Q: What does TASK give for FePb4S2Te3 (I4mm)?
A: The highest spin moment of any atom is 3.578 μ_B.

Q: What does GGA-PBEsol give for ordered Cd₀.₇₅Hg₀.₂₅S (Amm2)?
A: The directional harmonic mean hole mass ⟨1/m_h*⟩⁻¹ is 0.225 mₑ and the median of the optical transition energies is 4.770 eV.

Q: What does GGA-PBEsol give for VNi₅ (C2/m)?
A: The DOS within ~0.2 eV of E_F is 1.030 states/eV per atom.

Q: What does AM05 give for TaPd₈ (I4/mmm)?
A: The V/N is 14.6 A^3/atom.